Zr3Ga5 intermetallic [Cmcm], (1 1 0) surface
functional: DFT (r2SCAN)
work function: 4.18 eV

scandium silver silicide (Sc2AgSi2) [P4/mbm], (2 0 1) surface
functional: DFT (PBEsol)
work function: 4.13 eV

MgNiIn4 intermetallic [P4/mmm], (0 0 1) surface, spin-restricted
functional: r2SCAN+rVV10
work function: 3.45 eV

MnIr8 intermetallic [I4/mmm], (1 0 0) surface
functional: DFT (r2SCAN)
work function: 4.84 eV

TbNiGa4 intermetallic [Cmcm], (1 3 0) surface, spin-restricted
functional: DFT (r2SCAN)
work function: 4.45 eV

CaNiIn4 intermetallic [Cmcm], (1 1 2) surface, spin-restricted
functional: DFT (PBEsol)
work function: 3.95 eV

HfNb5 intermetallic [Cmmm], (1 0 0) surface
functional: DFT (r2SCAN)
work function: 4.56 eV

scandium titanium nitride (Sc4TiN4) [I4/m], (0 0 1) surface
functional: DFT (r2SCAN)
work function: 2.76 eV